First-principles data

missing O atom near the interface of a Si4O5N2 film on Si(001) (2.7 Å into a-Si4O5N2 from interface 2, 2 Si neighbors, E_F = E_VBM(Si), O2 molecule reference) was studied in HSE06 hybrid DFT (remark: one site in one model; a lower state of another sort isn't counted; not checked against measurements), where its defect formation energy in charge state +2 equals 6.84 eV.
the gas-phase reaction SiMe(OMe)3 → SiHMe(OMe)2 + HCHO was studied in transition-state theory on ωB97M(2)//PBE0-D3(BJ) (remark: not checked against measurements), where its base-10 logarithm of the high-pressure limiting rate constant (in s⁻¹) at 200 °C equals -21.7, its base-10 logarithm of the high-pressure limiting rate constant (in s⁻¹) at 300 °C equals -15.7 and its base-10 logarithm of the high-pressure limiting rate constant (in s⁻¹) at 400 °C equals -11.4.
gaseous CH2NCCH was studied in PBE0-D3(BJ), where its dipole moment (magnitude) equals 1.81 D, its HOMO energy level equals -7.21 eV, its calculated HOMO–LUMO energy gap equals 5.43 eV, its zero-point correction equals 129.6 kJ mol⁻¹ and its standard absolute entropy, 298 K equals 273 J/(mol K).
Within r²SCAN+rVV10, Si-doped t-HfO2 (P42/nmc, 6.25% Si on cation sites) (epitaxially strained to the (111) plane of the polar phase at +3% biaxial strain, in its own lowest-energy orientation, single Hf30Si2O64 SQS) (remark: not checked against measurements; the tetragonal cell is distorted, and is tetragonal only on average) is found to have a mean electronic dielectric constant of 4.59.
Substitutional tantalum on the hafnium site in m-HfO2 (charge -1, spin 1, about C1 symmetry, nucleus: Hf with 7 O at 2.06 to 2.25 Å, 3.39 Å from the atom with the most spin) was studied in r²SCAN on HSE06 geometries (remark: hardly checked against measurements for such a metal; the isotropic part lacks core polarization), where its ¹⁷⁷Hf isotropic hyperfine parameter a_iso equals 5.42 MHz and its ¹⁷⁷Hf anisotropic hyperfine parameter b (A∥ = a + 2b) equals -0.20 MHz.
Within ωB97X-D3(BJ), gaseous TiF3(NMe2)⁻ (doublet, anion of: (dimethylamido)trifluorotitanium) is found to have a shortest distance from the central titanium atom to a ligand fluorine atom of 1.870 Å, a longest Ti(center)–F(ligand) distance of 1.885 Å, a d(Ti–N) of 1.960 Å, a minimum bond angle θ(F–Ti–F) of 106 °, a largest F–Ti–F bond angle of 116 ° and an angle between the Ti–F and Ti–N bonds of 107 °.
Within rev-vdW-DF2, NH on Mo(321) is found to have a shortest N–Mo bond length between adsorbate and surface of 2.06 Å and an internal N-H bond length of the adsorbate of 1.03 Å.
monoclinic (P21/c) HfO2 with Gd on 6.25% of the cation sites and compensating vacancies on 1.56% of the O sites (clamped to the polar phase's (001) plane at -2% biaxial strain, in its own lowest orientation, one quasi-random Hf30Gd2O63 cell) was studied in r²SCAN+rVV10, where its mean net Bader charge of Gd equals 2.19 e, its mean net Bader charge of Hf equals 2.71 e and its mean net Bader charge of O equals -1.36 e.